Calculated properties

Formula  Symmetry  System  Theory  Result
In2TeS4  I4/m, #87  -  r2SCAN+rVV10  r2SCAN Boltzmann-transport lattice thermal conductivity κl along the best-conducting direction at 300 K 4.54 W m⁻¹ K⁻¹
Zn2SiS4  I-4, #82  temperature: 300  r²SCAN  r2SCAN Boltzmann-transport lattice thermal conductivity κl along the best-conducting direction at 300 K 11.24 W m⁻¹ K⁻¹; Tr(κL)/3 of the isotopically pure material at 300 K (BTE, r2SCAN functional) 11.34 W m⁻¹ K⁻¹; 4-phonon to total scattering rate ratio for heat-carrying modes (phonon BTE, r2SCAN, 300 K) 6.4 %; κ-weighted median phonon MFP (r2SCAN, BTE, 300 K) 202.3 nm; phononic thermal conductivity κph parallel to the crystallographic a axis at 300 K from the BTE at the r2SCAN level 11.24 W m⁻¹ K⁻¹; component of the lattice thermal conductivity tensor along b at 300 K (DFT-r2SCAN, BTE) 11.24 W m⁻¹ K⁻¹
Cd2ZnTe3  Imm2, #44  temperature: 300, grain: 50  r²SCAN  r2SCAN Boltzmann-transport lattice thermal conductivity κl along the best-conducting direction at 300 K 5.22 W m⁻¹ K⁻¹; Tr(κL)/3 of the isotopically pure material at 300 K (BTE, r2SCAN functional) 5.02 W m⁻¹ K⁻¹; 4-phonon to total scattering rate ratio for heat-carrying modes (phonon BTE, r2SCAN, 300 K) 21.0 %; κ-weighted median phonon MFP (r2SCAN, BTE, 300 K) 143.9 nm; phononic thermal conductivity κph parallel to the crystallographic a axis at 300 K from the BTE at the r2SCAN level 5.22 W m⁻¹ K⁻¹; component of the lattice thermal conductivity tensor along b at 300 K (DFT-r2SCAN, BTE) 4.69 W m⁻¹ K⁻¹
ZnSnSbAs  Cc, #9  -  r2SCAN+rVV10  r2SCAN Boltzmann-transport lattice thermal conductivity κl along the best-conducting direction at 300 K 12.72 W m⁻¹ K⁻¹; isotope effect P = κ_pure/κ_nat − 1 on the lattice thermal conductivity at 300 K in vdW-corrected r2SCAN 1.77 %
defect chalcopyrite CdGa2Te4  I-4  -  r²SCAN  r2SCAN Boltzmann-transport lattice thermal conductivity κl along the best-conducting direction at 300 K 4.04 W m⁻¹ K⁻¹
Cu2MgSiSe4  Pmn2_1, #31  -  r2SCAN+rVV10  r2SCAN Boltzmann-transport lattice thermal conductivity κl along the best-conducting direction at 300 K 3.72 W m⁻¹ K⁻¹
α-BaCu2Se2  -  -  r2SCAN+rVV10  r2SCAN Boltzmann-transport lattice thermal conductivity κl along the best-conducting direction at 300 K 1.01 W m⁻¹ K⁻¹
Al2CTe  I-42d, #122  -  r²SCAN  r2SCAN Boltzmann-transport lattice thermal conductivity κl along the best-conducting direction at 300 K 22.67 W m⁻¹ K⁻¹
Al4GeSb2Te  I-42m, #121  -  r2SCAN+rVV10  r2SCAN Boltzmann-transport lattice thermal conductivity κl along the best-conducting direction at 300 K 28.82 W m⁻¹ K⁻¹
GaAlSb2  P-4m2, #115  -  r2SCAN+rVV10  r2SCAN Boltzmann-transport lattice thermal conductivity κl along the best-conducting direction at 300 K 43.21 W m⁻¹ K⁻¹
SmScSe3  Pnma, #62  temperature: 300, grain: 50  r²SCAN  r2SCAN Boltzmann-transport lattice thermal conductivity κl along the best-conducting direction at 300 K 1.64 W m⁻¹ K⁻¹; Tr(κL)/3 of the isotopically pure material at 300 K (BTE, r2SCAN functional) 1.47 W m⁻¹ K⁻¹; 4-phonon to total scattering rate ratio for heat-carrying modes (phonon BTE, r2SCAN, 300 K) 17.5 %; κ-weighted median phonon MFP (r2SCAN, BTE, 300 K) 7.9 nm; phononic thermal conductivity κph parallel to the crystallographic a axis at 300 K from the BTE at the r2SCAN level 1.64 W m⁻¹ K⁻¹; component of the lattice thermal conductivity tensor along b at 300 K (DFT-r2SCAN, BTE) 1.36 W m⁻¹ K⁻¹
MgHgTe2  I-42d, #122  temperature: 300  r²SCAN  r2SCAN Boltzmann-transport lattice thermal conductivity κl along the best-conducting direction at 300 K 0.80 W m⁻¹ K⁻¹; Tr(κL)/3 of the isotopically pure material at 300 K (BTE, r2SCAN functional) 0.80 W m⁻¹ K⁻¹; 4-phonon to total scattering rate ratio for heat-carrying modes (phonon BTE, r2SCAN, 300 K) 31.4 %; κ-weighted median phonon MFP (r2SCAN, BTE, 300 K) 45.9 nm; phononic thermal conductivity κph parallel to the crystallographic a axis at 300 K from the BTE at the r2SCAN level 0.79 W m⁻¹ K⁻¹; component of the lattice thermal conductivity tensor along b at 300 K (DFT-r2SCAN, BTE) 0.79 W m⁻¹ K⁻¹
Li4WO5  I4  -  r²SCAN  r2SCAN Boltzmann-transport lattice thermal conductivity κl along the best-conducting direction at 300 K 5.16 W m⁻¹ K⁻¹
Cd4TeSeS2  I-4, #82  temperature: 300  r²SCAN  r2SCAN Boltzmann-transport lattice thermal conductivity κl along the best-conducting direction at 300 K 5.03 W m⁻¹ K⁻¹; Tr(κL)/3 of the isotopically pure material at 300 K (BTE, r2SCAN functional) 5.02 W m⁻¹ K⁻¹; 4-phonon to total scattering rate ratio τ_4ph⁻¹/τ_tot⁻¹ for heat-carrying modes at 300 K (r2SCAN) 23 %; κ-weighted median phonon MFP (r2SCAN, BTE, 300 K) 184.2 nm; phononic thermal conductivity κph parallel to the crystallographic a axis at 300 K from the BTE at the r2SCAN level 5.03 W m⁻¹ K⁻¹; component of the lattice thermal conductivity tensor along b at 300 K (DFT-r2SCAN, BTE) 5.03 W m⁻¹ K⁻¹
Ba3Rh(CN)3  P6_3/m, #176  -  r²SCAN  r2SCAN Boltzmann-transport lattice thermal conductivity κl along the best-conducting direction at 300 K 2.59 W m⁻¹ K⁻¹
Fe3Se4S2  Pm, #6  -  r²SCAN  r2SCAN Boltzmann-transport lattice thermal conductivity κl along the best-conducting direction at 300 K 24.70 W m⁻¹ K⁻¹